DFT results

We ran HSE06 on BiScO4 (P2/c) and found that its enthalpy of formation is -1.97 eV atom⁻¹.
We ran r²SCAN on the (130) surface of MnNiSn (Cmcm) and found that its work function φ is 4.55 eV.
When Bi2Re2O7 (Fd-3m, No. 227) is calculated with r²SCAN, the cell volume per atom is 13.1 Å^3/atom.
When Rh2WO6 (P-31m, No. 162) (temperature: 300) is calculated with Boltzmann equation in PET-MAD, on a structure that the potential relaxed and DFT didn't, the off-diagonal share of the lattice thermal conductivity at 300 K in an MLIP-based BTE calculation is 2.00 %, the four-phonon scattering fraction for heat-carrying phonons at 300 K (BTE, MLIP) is 2.0 %, the κ-weighted median phonon MFP (MLIP, BTE, 300 K) is 75.3 nm, the a-axis lattice thermal conductivity at 300 K (BTE, machine-learned potential) is 26.58 W/mK, the κ_lat along the b axis at 300 K from the phonon Boltzmann equation with a machine-learned potential is 26.58 W/mK and the lattice thermal conductivity along [001] at 300 K obtained by solving the BTE with MLIP force constants is 23.09 W/mK.
We ran r²SCAN on the (2-1-16) surface plane of Ti3ON (R-3, No. 148) and found that its work function φ is 2.83 eV.
When KNbWO6 (F-43m, No. 216) is calculated with r2SCANh, the magnetic moment per atom is 0.00 μ_B/atom.
We ran HSE06 on BeS2 (Pa-3, No. 205) and found that its calculated Eg^dir is 2.54 eV, its density is 2.90 g/cc and its energy relative to competing phases is 303 meV/atom.
When Ca4PbTe5 (R-3m, No. 166) is calculated with HSE06, the calculated bandgap is 2.20 eV.
When SrNiO2 (Pmmn) is calculated with r2SCAN+U, the enthalpy of formation is -2.08 eV atom⁻¹.
We ran Meep, on r2SCAN on Heusler Ru2TaAl (Fm-3m, No. 225) and found that its wire-grid extinction ratio (ER) at λ = 248 nm is 31.1 dB and its wire grid polarizer transmission (248 nm) is 52 %.
We ran HSE06 on ZnCN2 (R-3m, No. 166) and found that its calculated Eg^dir is 4.77 eV.
When CuPdO3 (C2/m, No. 12) is calculated with r2SCAN+U, the G is 61 GPa and the Young's modulus is 165 GPa.
We ran r²SCAN on LaTa2O6 (Pnma, No. 62) and found that its magnetic moment per atom is 0.00 μ_B/atom.
When Na4Eu(CN2)3 (Im-3m, No. 229) is calculated with r²SCAN (remark: the magnetic order is undecided), the largest atom-resolved magnetic moment is 6.63 μB, the magnetic polarization J is 0.41 T and the energy change from FM to the most stable non-FM ordering is 0.0 meV per magnetic atom.
We ran HSE06 on In2Te5(I) and found that its calculated bandgap is 1.33 eV.
We ran r2SCAN+rVV10 on MgAl2Te4 (I-42m, No. 121) and found that its magnetic moment per atom is 0.00 μ_B/atom.
When MgSn4Te5 (I4/m, No. 87) is calculated with HSE06, the calculated Eg^dir is 0.82 eV.
We ran r²SCAN on Ti3Ru5B2 (P4/mbm, No. 127) and found that its magnetic moment per atom is 0.00 μ_B/atom.
When Mg9MnO8(AsO4)2 (R-3m, No. 166) is calculated with r2SCAN+U+rVV10, the cell volume per atom is 10.1 Å^3/atom.
As measured, NbO2 (P42/mnm) has a density of 5.9 g/cm³ (rutile type). As measured, NbO2 (tetragonal, I41/a) has a cohesive energy of 6.9272 eV per atom (0 K). We ran r2SCAN+rVV10 on rutile NbO2 and found that its density is 5.90 g/cc, its energy relative to competing phases is 51 meV/atom, its atomization energy per atom is 6.92 eV atom⁻¹ and its D(EF) is 0.48 per eV per atom.
Measurements on CuGa2O4 (spinel, Fd-3m) find a density of 6.17 g/cm³ (X-ray density). When CuGa2O4 (I41/amd, No. 141) is calculated with r2SCAN+U, the density is 6.20 g/cc and the energy relative to competing phases is 51 meV/atom.
We ran linear response in r2SCAN on Y6ScS8 (Fm-3m, No. 225) and found that its electron-phonon coupling constant λ is 0.37.
We ran r2SCAN+D4 on ThPo4Te (Cmcm, No. 63) (remark: without spin-orbit coupling) and found that its calculated bandgap is 0.00 eV.
We ran r²SCAN on Ta2WMoN2 (P4mm, No. 99) and found that its enthalpy of formation is -0.86 eV atom⁻¹.
When CuPd3O4 (Pnnm, No. 58) (temperature: 300) is calculated with Boltzmann equation in PET-OMat, on a structure that the potential relaxed and DFT didn't, the off-diagonal share of the lattice thermal conductivity at 300 K in an MLIP-based BTE calculation is 0.92 %, the four-phonon scattering fraction for heat-carrying phonons at 300 K (BTE, MLIP) is 8.5 %, the κ-weighted median phonon MFP (MLIP, BTE, 300 K) is 124.1 nm, the a-axis lattice thermal conductivity at 300 K (BTE, machine-learned potential) is 31.88 W/mK, the κ_lat along the b axis at 300 K from the phonon Boltzmann equation with a machine-learned potential is 34.15 W/mK and the lattice thermal conductivity along [001] at 300 K obtained by solving the BTE with MLIP force constants is 39.13 W/mK.
When ScZr2Te2 (I4mm, No. 107) is calculated with r2SCAN+rVV10, the magnetic moment per atom is 0.00 μ_B/atom.
We ran ensemble Monte Carlo (on r2SCAN's valleys corrected by HSE06) on SnGe3O8 (Cmmm, No. 65) (bands: hse06, direction: fastest, kelvin: 300, field: 300, length: 50) and found that its electron peak velocity v_peak is 2.92 10⁷ cm/s, its applied field needed to bring electrons to 90% of their highest drift velocity is 310 kV/cm, its electron drift velocity under an applied field of 300 kV/cm is 2.60 10⁷ cm/s, its mean electron energy ⟨E⟩ (F = 300 kV/cm) is 0.213 eV, its average electron transit velocity for the first 50 nm traveled in a 300 kV/cm field is 2.45 10⁷ cm/s and its Monte Carlo electron mobility along the field is 420 cm²/Vs.
We ran r²SCAN on CaMgMn2O4 (Cmmm, No. 65) (remark: without LO-TO splitting) and found that its maximum zone-center phonon frequency (no LO-TO splitting) is 531 cm⁻¹.
We ran r2SCAN+U on Cu3Ta4O12 (Im-3, No. 204) and found that its density is 8.47 g/cc, its energy relative to competing phases is 23 meV/atom and its D(EF) is 0.40 per eV per atom.
We ran rev-vdW-DF2 on HfSe2 (R-3m, No. 166) and found that its enthalpy of formation is -1.33 eV atom⁻¹.
We ran HSE06 on In2AsP (Pmn21) and found that its cell volume per atom is 27.0 Å^3/atom.
When FeAuO2 (P63/mmc, No. 194) is calculated with r2SCAN+U, the magnetic moment per atom is 0.00 μ_B/atom.